tetragonal RhHg$_2$ [I4/mmm] | anisotropic Eliashberg theory in PBEsol | critical temperature within the anisotropic Migdal–Eliashberg formalism: 0.0 K
cubic Cd$_3$ZnSe$_4$ [P$\bar{4}$3m] | r2SCAN+rVV10 | ΔE$_f$: -0.74 eV atom⁻¹